Formula & Case & Method & Remark & Shortest bond from adsorbate Ru to surface Ru [angstrom] & d_min(C–Ru), adsorbate C to surface Ru [angstrom] & d_min(H–Ru), adsorbate H to surface Ru [angstrom] & d_min(O–Ru), adsorbate O to surface Ru [angstrom] & Maximum C-H bond length within the adsorbate [angstrom] & d_max(C-C) within the adsorbate [angstrom] \\
\hline
Ru(tmm)(CO)3 adsorbed on Al-terminated RuAl(100) precovered with 22.3 Ru per nm² & 1.61 nm² cell, tmm: trimethylenemethane & rev-vdW-DF2 & an adsorbed state may be short-lived; it may split as it lands; the search may have missed a lower arrangement of the layer & 2.66 & 2.04 & 1.90 & 2.25 & 1.17 & 1.47 \\